Q: What does r2SCAN ΔSCF on r2SCAN+rVV10 geometries give for a surface Al atom (bonded to 3 N, and to C of the adsorbate; 0.1 Å below the adsorbate-free surface's top heavy atom) beside reacted SiMe4 (split into C3H9Si (on Al and N) and CH3 (on Al)) on clean (10-10)-oriented AlN surface (1.08 nm⁻² coverage) (remark: its lab check passed, but had no case like this; its calibration, in a metal, may not carry over; other products may be lower)?
A: The Al 2p3/2 core-level binding energy (CLBE, from the surface's pre-adsorption vacuum level, aligned to one measured peak) is 78.24 eV.

Q: What does PBEsol ΔSCF on r2SCAN+rVV10 geometries give for a surface Al atom (bonded to 3 O, and to F of the adsorbate; 0.3 Å above the adsorbate-free surface's top heavy atom) beside intact adsorbed SiF4 on pristine (0001) facet of α-phase Al2O3 (0.73 nm⁻² coverage) (remark: its lab check passed, but had no case like this; partly dissociated, with a bond stretched by over 18%; its calibration, in a metal, may not carry over; a bond of the surface opens)?
A: The Al 2p3/2 core-level binding energy (CLBE, from the surface's pre-adsorption vacuum level, aligned to one measured peak) is 78.89 eV.

Q: What does r2SCAN ΔSCF on r2SCAN+rVV10 geometries give for a surface Al atom (bonded to 6 Ru, and to 2 O of the adsorbate; 0.2 Å above the adsorbate-free surface's top heavy atom) beside reacted O2 (split into 2 × O (on Al and Ru)) on clean (110)-oriented RuAl surface (1.00 nm⁻² coverage) (remark: its lab check passed, but had no case like this; its calibration, in a metal, may not carry over; other products may be lower)?
A: The aluminum 2p3/2 electron binding energy below the Fermi level after calibration against a single experimental peak is 72.47 eV.

Q: What does RPBE ΔSCF on r2SCAN+rVV10 geometries give for a surface Al atom (bonded to 6 Ni and 4 Al, and to B of the adsorbate; level with the adsorbate-free surface's top heavy atom; one of 2 alike) beside reacted B2H6 (split into B2H5 (on Al and Ni) and H (on Ni)) on clean (110)-oriented NiAl surface (1.08 nm⁻² coverage) (remark: its lab check passed, but had no case like this; its calibration, in a metal, may not carry over; other products may be lower)?
A: The aluminum 2p3/2 electron binding energy below the Fermi level after calibration against a single experimental peak is 72.73 eV.

Q: What does r2SCAN ΔSCF on r2SCAN+rVV10 geometries give for an Al atom (bonded to O and 2 C, and to Si of the surface) of intact adsorbed AlMe2(OiPr) on clean Si(100)-p(2×2) with buckled dimers (0.85 nm⁻² coverage) (remark: its lab check passed, but had no case like this; its calibration, in a metal, may not carry over; at best metastable, as a reacted form is lower)?
A: The Al 2p3/2 core-level binding energy (CLBE, from the surface's pre-adsorption vacuum level, aligned to one measured peak) is 77.82 eV.

Task: estimate the RPBE ΔSCF on r2SCAN+rVV10 geometries result for an Al atom (bonded to 3 Cl, and to Al of the surface) of intact adsorbed AlCl3 on pristine aluminum (111) substrate (0.91 nm⁻² coverage) (remark: its lab check passed, but had no case like this).
Answer: aluminum 2p3/2 electron binding energy below the Fermi level after calibration against a single experimental peak 73.95 eV and XPS chemical shift of Al 2p3/2 from the substrate component 1.31 eV

Q: What does PBEsol ΔSCF on r2SCAN+rVV10 geometries give for an Al atom (bonded to 3 F, and to O of the surface) of intact adsorbed AlF3 on α-cristobalite SiO2(101) with 4.9 Q³ silanols/nm² (0.61 nm⁻² coverage) (remark: its lab check passed, but had no case like this; its calibration, in a metal, may not carry over)?
A: The Al 2p3/2 core-level binding energy (CLBE, from the surface's pre-adsorption vacuum level, aligned to one measured peak) is 80.96 eV.